DFT results

When the band of the C-H stretch of CH2 bonded to two C (mixed with the symmetric C-H stretch of CH2 bonded to two C; one mode per cell) at the reacting site after the step O-H* + Ir(MeCp)(chd) → O-Ir(chd)* + MeCpH (chd = 1,3-cyclohexadiene) on Q³ α-cristobalite SiO$_2$(101) surface (4.9 SiOH nm⁻²) (cell covering 1.6 square nanometres) is calculated with r2SCAN+rVV10 (remark: the product may have lower forms), the mean length of the stretching bonds is 1.097 Å, the Cartesian force constant between the bond's two atoms (along the bond) is 28.7 eV/Å² and the share of the named motion in the band is 63 %.